Computed values

| compound | space group | functional | r2SCAN plasma frequency [eV] | r2SCAN square-wire resistivity ρ (w = 8 nm, T = 300 K) [micro-ohm cm] | r2SCAN electron-phonon resistivity at 77 K in the Ziman approximation [micro-ohm cm] | r2SCAN phonon-limited TCR at 300 K [% per K] | Drude relaxation time at 300 K (r2SCAN) [fs] | maximum-to-minimum directional resistivity ratio |
|---|---|---|---|---|---|---|---|---|
| Sr2Mg3Cd | R-3m | DFT (r2SCAN) | 4.58 | 37.0 | 3.98 | 0.352 | 10.9 | 1.03 |
| Li2AuIn2 | I4_1/amd, tetragonal | DFT (r2SCAN) | 6.33 | 26.1 | 3.16 | 0.35 | 7.7 | 1.51 |
| ε-TaN | P-62m, hexagonal | DFT (r2SCAN) | 3.24 | 30.8 | 1.19 | 0.44 | 40.5 | 1.05 |
| hexagonal ZrRuAs | - | DFT (r2SCAN) | 2.89 | 110.8 | 45.04 | 0.35 | 2.5 | 5.38 |